Computed values

We ran RPBE//r2SCAN+rVV10 on the reaction Zr* + 4 F* + SiBr4(g) → Zr vacancy + ZrF3Br(g) + SiFBr3(g) at a top Zr atom (originally bonded to 6 F) on β-ZrF4 (-111) surface (simulation cell with a 1.80 nm² cross-section parallel to the surface) (remark: r2SCAN+rVV10 missed its lab check on which materials etch) and found that its overall reaction energy per atom removed is 0.30 eV.

When a Mo atom (bonded to O and 4 Cl, and to O of the surface) of intact adsorbed MoOCl4 on OH-terminated amorphous HfO2 (6.7 OH nm⁻²) (0.84 nm⁻² coverage) is calculated with r2SCAN+rVV10 (remark: one small patch, and a learned potential made the glass; at best metastable, as a reacted form is lower; a bond of the surface opens), the bond length Mo-O is 1.68 Å, the shortest bond length Mo-Cl is 2.28 Å, the longest bond length Mo-Cl is 2.62 Å, the bond length Mo-O (to the surface) is 1.84 Å and the height above the adsorbate-free surface's top heavy atom is 0.1 Å.

When the reaction Mo((CH3)3CN)2(N(CH3)2)2* → Mo((CH3)3CN)(N(CH3)2)2* + (CH3)3CN* on Mo(110) precovered with 2.3 (CH3)3CN per nm² (1.75 nm² of surface per periodic cell) is calculated with harmonic transition-state theory on RPBE//rev-vdW-DF2 (remark: may be too fast, as any rise to the separated fragments isn't counted; the reactant is unbound in this method, so this means little), the log10 of the forward rate constant in s⁻¹ (200 °C) is 2.2, the log10 of the forward rate constant in s⁻¹ (300 °C) is 4.0 and the log10 of the forward rate constant in s⁻¹ (400 °C) is 5.3.

When the gas-phase bond fission of TeH(SiH3) yielding Te(SiH3) + H is calculated with CCSD(T)//ωB97X-D3(BJ) (remark: not checked against measurements), the bond dissociation energy at 0 K is 2.72 eV.